[revM11] KCrO2 (C2/m), Sn substituting for Cr, 1 in 8 (remark: doubtful: the run may have ended in a false, metastable or unconverged electronic or spin state): net spin moment of the cell = 2 μB